Relaxed structures from a DFT study of these cases:
- Al on Si's site in CoSi2 (Fm-3m)
- interstitial Al in CoSi2 (Fm-3m)
- Al on Co's site in CoSi2 (Fm-3m)
- Al on Si's site near Si on Co's site in CoSi2 (Fm-3m)

They can include metastable forms and reference structures, such as a clean host or a free molecule. Learned potentials proposed many of the starting structures, and made any amorphous part.

A periodic cell (AlCo63Si128), relaxed in r2SCAN:
192
Lattice="0 10.632 10.632 10.632 0 10.632 10.632 10.632 0" pbc="T T T"
Co 5.322 5.322 -0.001
Si 3.996 3.996 1.332
Si 6.642 6.642 1.332
Al 1.395 1.395 1.395
Si 9.205 9.205 1.417
Co 10.63 7.981 2.65
Co 7.981 10.63 2.65
Co 5.322 2.662 2.662
Co 2.662 5.322 2.662
Co 7.973 5.314 2.661
Co 5.314 7.973 2.661
Si 3.996 1.332 3.996
Si 1.332 3.996 3.996
Si 3.987 3.987 3.987
Si 6.646 3.989 3.989
Si 3.989 6.646 3.989
Si 6.645 6.645 3.988
Si 9.304 6.643 3.99
Si 6.643 9.304 3.99
Si 9.302 9.302 4.014
Si 11.962 9.296 4.019
Si 9.296 11.962 4.019
Si 11.962 11.962 4.009
Co 5.322 -0.001 5.322
Co 2.662 2.662 5.322
Co 7.973 2.661 5.314
Co -0.001 5.322 5.322
Co 5.316 5.316 5.316
Co 10.631 5.315 5.315
Co 2.661 7.973 5.314
Co 7.973 7.973 5.318
Co 5.315 10.631 5.315
Co 10.63 10.63 5.323
Si 6.642 1.332 6.642
Si 3.989 3.989 6.646
Si 6.645 3.988 6.645
Si 9.304 3.99 6.643
Si 1.332 6.642 6.642
Si 3.988 6.645 6.645
Si 6.644 6.644 6.644
Si 9.302 6.646 6.646
Si 11.956 6.646 6.646
Si 3.99 9.304 6.643
Si 6.646 9.302 6.646
Si 14.617 9.304 6.648
Si 6.646 11.956 6.646
Si 11.963 11.963 6.647
Si 14.619 11.96 6.647
Si 9.304 14.617 6.648
Si 11.96 14.619 6.647
Si 9.3 9.3 6.652
Si 11.962 9.3 6.651
Si 9.3 11.962 6.651
Co 10.63 2.65 7.981
Co 5.314 2.661 7.973
Co 2.661 5.314 7.973
Co 7.973 5.318 7.973
Co 5.318 7.973 7.973
Co 10.631 7.975 7.975
Co 15.943 7.972 7.972
Co 2.65 10.63 7.981
Co 7.975 10.631 7.975
Co 13.288 10.633 7.975
Co 10.633 13.288 7.975
Co 7.972 15.943 7.972
Si 9.205 1.417 9.205
Si 1.417 9.205 9.205
Si 6.643 3.99 9.304
Si 9.302 4.014 9.302
Si 11.962 4.019 9.296
Si 3.99 6.643 9.304
Si 6.646 6.646 9.302
Si 14.617 6.648 9.304
Si 9.3 6.652 9.3
Si 11.962 6.651 9.3
Si 4.014 9.302 9.302
Si 6.652 9.3 9.3
Si 9.303 9.303 9.303
Si 11.96 9.303 9.303
Si 14.611 9.302 9.302
Si 17.247 9.301 9.301
Si 4.019 11.962 9.296
Si 6.651 11.962 9.3
Si 9.303 11.96 9.303
Si 11.96 11.96 9.304
Si 14.613 11.963 9.301
Si 17.249 11.961 9.3
Si 6.648 14.617 9.304
Si 9.302 14.611 9.302
Si 11.963 14.613 9.301
Si 14.617 14.617 9.304
Si 9.301 17.247 9.301
Si 11.961 17.249 9.3
Co 7.981 2.65 10.63
Co 5.315 5.315 10.631
Co 10.63 5.323 10.63
Co 2.65 7.981 10.63
Co 7.975 7.975 10.631
Co 13.288 7.975 10.633
Co 5.323 10.63 10.63
Co 10.632 10.632 10.632
Co 15.944 10.632 10.632
Co 7.975 13.288 10.633
Co 13.289 13.289 10.632
Co 10.632 15.944 10.632
Si 9.296 4.019 11.962
Si 11.962 4.009 11.962
Si 6.646 6.646 11.956
Si 11.963 6.647 11.963
Si 14.619 6.647 11.96
Si 9.3 6.651 11.962
Si 4.019 9.296 11.962
Si 6.651 9.3 11.962
Si 9.303 9.303 11.96
Si 11.96 9.304 11.96
Si 14.613 9.301 11.963
Si 17.249 9.3 11.961
Si 4.009 11.962 11.962
Si 6.647 11.963 11.963
Si 9.304 11.96 11.96
Si 11.961 11.961 11.961
Si 14.613 11.962 11.962
Si 17.255 11.962 11.962
Si 6.647 14.619 11.96
Si 9.301 14.613 11.963
Si 11.962 14.613 11.962
Si 14.618 14.618 11.96
Si 17.274 14.621 11.959
Si 9.3 17.249 11.961
Si 11.962 17.255 11.962
Si 14.621 17.274 11.959
Si 19.87 12.051 12.051
Si 12.051 19.87 12.051
Co 10.633 7.975 13.288
Co 7.975 10.633 13.288
Co 13.289 10.632 13.289
Co 10.632 13.289 13.289
Co 15.946 13.29 13.29
Co 21.228 13.326 13.326
Co 13.29 15.946 13.29
Co 18.597 15.956 13.292
Co 15.956 18.597 13.292
Co 13.326 21.228 13.326
Si 9.304 6.648 14.617
Si 11.96 6.647 14.619
Si 6.648 9.304 14.617
Si 9.302 9.302 14.611
Si 11.963 9.301 14.613
Si 14.617 9.304 14.617
Si 6.647 11.96 14.619
Si 9.301 11.963 14.613
Si 11.962 11.962 14.613
Si 14.618 11.96 14.618
Si 17.274 11.959 14.621
Si 9.304 14.617 14.617
Si 11.96 14.618 14.618
Si 14.619 14.619 14.619
Si 17.274 14.618 14.618
Si 19.918 14.639 14.639
Si 11.959 17.274 14.621
Si 14.618 17.274 14.618
Si 17.275 17.275 14.623
Si 14.639 19.918 14.639
Co 7.972 7.972 15.943
Co 10.632 10.632 15.944
Co 13.29 13.29 15.946
Co 15.948 15.948 15.948
Co 18.597 13.292 15.956
Co 13.292 18.597 15.956
Si 9.301 9.301 17.247
Si 11.961 9.3 17.249
Si 9.3 11.961 17.249
Si 11.962 11.962 17.255
Si 14.621 11.959 17.274
Si 11.959 14.621 17.274
Si 14.618 14.618 17.274
Si 17.275 14.623 17.275
Si 14.623 17.275 17.275
Si 17.278 17.278 17.278
Si 19.929 17.273 17.273
Si 17.273 19.929 17.273
Co 15.956 13.292 18.597
Co 13.292 15.956 18.597
Co 21.259 18.603 18.603
Co 18.603 21.259 18.603
Si 19.838 19.838 19.838
Si 12.051 12.051 19.87
Si 14.639 14.639 19.918
Si 17.273 17.273 19.929
Co 13.326 13.326 21.228
Si 21.233 21.233 21.233
Co 18.603 18.603 21.259
